Simulation summary

DFT (r2SCAN) gives W at the Σ5 (001) twist grain boundary in fcc Rh (most stable site, one solute atom per 0.72 nm²) a distance from the W solute to the nearest Rh atom of 2.61 angstrom, an atoms-in-molecules (AIM) charge of the W solute atom of 1.19 e and a tungsten solute atomic volume from Voronoi analysis of 13.5 Å³.
ωB97M-V//PBE0-D3(BJ) predicts that the gas-phase reaction GeCp2 → GeCp + Cp (remark: not checked against measurements) has a bond dissociation enthalpy at 298 K of 271.7 kJ mol⁻¹, a reaction Gibbs energy, ΔrG, at T = 298 K and p = 1 bar of 216 kJ mol⁻¹, a reaction Gibbs energy, ΔrG, at T = 500 K and p = 1 bar of 177 kJ mol⁻¹ and a reaction Gibbs energy, ΔrG, at T = 700 K and p = 1 bar of 138 kJ mol⁻¹.
B2GP-PLYP-D3(BJ)//ωB97X-D3(BJ) gives the gas-phase dissociative electron attachment e⁻ + Si(O)MeCl → SiOCl⁻ + CH3 (remark: not checked against measurements) a 0 K thermochemical threshold energy of 0.50 eV.
DFT (PBEsol) gives tetragonal CoBe₁₂ [I4/mmm] (r2SCAN-relaxed structure) a mean Fermi velocity vF of 5.55 ×10⁵ m/s.
r2SCAN + SOC predicts that YRhGe [Pnma] (r2SCAN structure, axes b < a < c) has a ballistic conductance per unit area across the (001) plane of 0.268 ×10¹⁵ S/m², a ballistic conductance per unit area across the (100) plane of 0.276 ×10¹⁵ S/m², a ballistic conductance per unit area across the (010) plane of 0.381 ×10¹⁵ S/m², a ballistic conductance per unit area across the (110) plane of 0.360 ×10¹⁵ S/m², a ballistic conductance per unit area across the (101) plane of 0.290 ×10¹⁵ S/m² and a ballistic conductance per unit area across the (011) plane of 0.380 ×10¹⁵ S/m².
r2SCAN+rVV10 + SOC gives manganese atom replacing molybdenum next to a missing selenium atom in a free-standing 2H-MoSe₂ monolayer (remark: such values missed their lab check) a (−/2−) double acceptor level above the valence band of 2.02 eV, a (−/2−) double acceptor level below the conduction band of -0.56 eV and an ε(-1/-2) − E_vac of -3.46 eV.
DFT (r2SCAN) gives a periodically ordered alloy containing 1 Ge_Ga per 8 Ga lattice sites in gallium monoarsenide [F4̄3m] (charge-neutral Ga₇GeAs₈ cell with F4̄3m symmetry, under [111] uniaxial tensile stress, remaining stresses zero) (remark: not checked against measurements; earlier instabilities weren't tested) a theoretical tensile strength, taken at the first true-stress peak of 11.7 GPa, a critical engineering strain εc at peak tensile stress of 16.7 % and a solute-induced relative change in the host's ideal strength in tension of -11.4 %.
ωB97M-V//ωB97X-D3(BJ) gives the gas-phase dissociation Ru(EtCp)Me(CO)2⁺ → Ru(EtCp)Me(CO)⁺ + CO (remark: not checked against measurements) an energy of dissociation at 0 K of 1.43 eV.